First-principles data

formula, case, functional, remark, C_Q(¹⁷O) [MHz], EFG asymmetry parameter η
low-density a-InGaZnO₄ (ρ = 5.24 g/cm³), "O atom (bonded to 2 In, 1 Ga and 1 Zn; 3.38 Å from the defect) at an O vacancy holding one H (charge +1; as H on metal; the missing O was bonded to 1 Ga and 2 Zn; nearest metals Ga at 1.6 Å, Zn at 2.0 Å, Zn at 2.1 Å, Zn at 3.4 Å and Ga at 3.6 Å)", r2SCAN meta-GGA, "such values missed their lab check; a learned potential made the glass; the sign means little, as η is near 1", 2.07, 0.92